clean Ru(0001), reaction [C5H6O2]H* + Ru(EtCp)(NC4H4) → [C5H6O2]Ru(NC4H4)* + EtCpH (Ru(EtCp)(NC4H4) = (ethylcyclopentadienyl)(pyrrolyl)ruthenium) at a full inhibitor layer of acetylacetone (enol) (bound by Hacac → C5H7O2* + ½ H2; 2.5 per nm²), A = 1.57 nm², P = 10 Pa by transition-state theory on r2SCAN+rVV10 (remark: not checked against measurements; from a constrained structure, not a true saddle; with estimated vibrations) -> log10 of the prefactor of the reaction from the adsorbed state in s⁻¹ (250 °C) 12.9, log10 of the rate constant of the reaction from the adsorbed state in s⁻¹ (250 °C) -24.3